monoclinic potassium hexabromotellurate
functional: r2SCAN+rVV10
B/G: 2.63
longitudinal wave velocity: 2.42 km s⁻¹
transverse sound velocity: 1.22 km s⁻¹
Debye velocity: 1.37 km s⁻¹
Debye temperature T_D: 127 K
glass limit of κ_lat: 0.26 W/m-K

CuMg2GaSe4 (space group I-42m)
functional: r2SCAN meta-GGA
stiffness coefficient c11: 74.3 GPa
stiffness coefficient c12: 48.7 GPa
stiffness coefficient c13: 48.3 GPa
stiffness coefficient c33: 79.2 GPa
stiffness coefficient c44: 28.9 GPa
stiffness coefficient c66: 34.0 GPa

Br₄In₂NaTl (space group #10)
functional: r2SCAN+rVV10
occupation n_4p per Br atom: 5.4
occupied Br 4p band center relative to the valence band maximum: -3.19 eV

BiCl₆NaRb₂ (space group #14)
functional: r2SCAN+rVV10
electron DOS mass m_de: 1.1 m₀
effective density of states for electrons at T = 300 K: 2.7e+19 cm⁻³
spacing of the two lowest CBs: 0.03 eV
hole effective mass m_p*: 6.5 m₀
density of states effective mass of holes: 9.0 m₀
hole effective density of states (Nv) at 300 K: 6.8e+20 cm⁻³

V5Ni2Rh5 (space group C2/m)
functional: r2SCAN meta-GGA
enthalpy of formation: -0.31 eV atom⁻¹

C₁₆H₂₆FeSe₂Si₂ (space group #2)
functional: r2SCAN+rVV10 shifted to the HSE06 gap
photon energy hν at the 1 per micron onset of direct absorption: 5.59 eV
computed blueshift of the absorption onset from the bandgap: 0.68 eV
photon energy hν at the 10 per micron onset of direct absorption: 6.24 eV
589 nm absorption coefficient due to k-conserving transitions: 0.00 per μm
maximum theoretical PV efficiency for a 0.5-micrometer-thick absorber (direct absorption only): 0.0 %

Ti6GaGe (space group P-6m2)
functional: r2SCAN meta-GGA
occupation n_4s per Ge atom: 1.4
mean energy of the filled germanium 4s states measured from the Fermi level: -9.45 eV
occupation n_4p per Ge atom: 3.3
mean energy of the filled germanium 4p states measured from the Fermi level: -3.42 eV

O₈RbS₂Sc (space group #164)
functional: r2SCAN meta-GGA
band gap pressure coefficient: 9.8 meV/GPa
computed band gap volume deformation potential: -0.24 eV
computed hydrostatic deformation potential of the lowest direct gap (dE/d ln V): -0.60 eV
bulk modulus under hydrostatic loading: 24.6 GPa

As₂O₆Sr (space group #162)
functional: r2SCAN shifted to the HSE06 gap
photon energy hν at the 1 per micron onset of direct absorption: 5.96 eV
computed blueshift of the absorption onset from the bandgap: 0.36 eV
photon energy hν at the 10 per micron onset of direct absorption: 6.43 eV
589 nm absorption coefficient due to k-conserving transitions: 0.00 per μm
maximum theoretical PV efficiency for a 0.5-micrometer-thick absorber (direct absorption only): 0.0 %

BiBrCl₂ (space group #8)
functional: r2SCAN+rVV10 shifted to the HSE06 gap
refractive index n for 589 nm light polarised at 39° to the c axis: 2.17
refractive index at 589 nm for light polarized along b: 2.23
refractive index for 589 nm light polarised at an angle of 18° to the a-axis: 2.27

AsPS₄ (space group #2)
functional: r2SCAN+rVV10
enthalpy of formation: -0.24 eV atom⁻¹

Ba₅O₉Pt₂ (space group #150)
functional: r2SCAN + spin-orbit coupling
SOC-induced valence-band spin splitting: 8 meV
α (VB spin splitting): 0.08 eV Å
conduction-electron spin splitting: 1 meV

Br₅ClCs₂Np (space group #107)
functional: r2SCAN+U
first-neighbor distance r(Np–Cl): 2.60 Å
first-neighbor distance r(Np–Br): 2.77 Å
first-neighbor distance r(Cs–Br): 3.93 Å

CoNb₂S₄ (space group #58)
functional: r2SCAN meta-GGA
stiffness coefficient c11: 219 GPa
stiffness coefficient c12: 45.3 GPa
stiffness coefficient c13: 66.4 GPa
stiffness coefficient c22: 158 GPa
stiffness coefficient c23: 50.6 GPa
stiffness coefficient c33: 223 GPa

AlO₄Ru (space group #14)
functional: r2SCAN meta-GGA
modulus of rigidity (G): 116 GPa
E-modulus: 299 GPa
ν: 0.29
mass density: 5.43 g cm⁻³
bulk modulus under hydrostatic loading: 232 GPa
universal anisotropy index A^U: 2.1

Ag₃Pd₃Te₈ (space group #166)
functional: r2SCAN+rVV10
mean interband ε″ (800–2500 nm): 32